DFT results

Compound  Space group  Case  Functional  DOS within ~0.4 eV of EF [states/eV per atom]
Hf2ZrNi  P4/mmm  substitutional Pd impurity at the Ni site, 1-in-8 replacement  r²SCAN  0.915
RhAl3  P42/mnm  neutral Rh antisite on the Al site (8-fold site), supercell of 32 atoms  rev-vdW-DF2  0.232